Calculated properties

Pd3PtGe2Si2 (Cm) by DFT-LDA => average distance between Pd and its 10 nearest neighbours 2.668 Å, average distance between Pt and its 10 nearest neighbours 2.675 Å
Pd2GeSi (Cm) by DFT-LDA => average distance between Pd and its 10 nearest neighbours 2.665 Å